{"compound": "La5GeTe4", "space_group": "I4/m", "method": "r²SCAN+rVV10", "elongation of the equilibrium crystal shape": 1, "ECS flatness": 1.024, "percentage of total facet area from the dominant form in the equilibrium morphology [%]": 50, "average surface energy of the equilibrium crystal shape [J m⁻²]": 0.66, "nanoparticle formation energy (size 5 nm) [eV/atom]": -1.538, "sphericity of the Wulff shape": 0.84}
{"compound": "TiMo4", "space_group": "R-3m", "method": "DFT-r2SCAN", "elongation of the equilibrium crystal shape": 1, "ECS flatness": 1, "average surface energy of the equilibrium crystal shape [J m⁻²]": 3.01, "nanoparticle formation energy (size 5 nm) [eV/atom]": 0.227, "sphericity of the Wulff shape": 0.97}